## niobium(IV) selenide, two-dimensional structure
MACE-MPA-0 (machine-learned potential) results
average two-dimensional elastic modulus E<sub>2D</sub>: 68.92 N/m